## VCdAg2Te4 [I-42m]
GGA-PBEsol results
C13: 43.81 GPa
C33: 53.43 GPa
C44: 11.33 GPa
highest spin moment of any atom: 1.204 Bohr magnetons
Hill-averaged Poisson ratio: 0.410
v_L (polycrystal): 3.178 km/s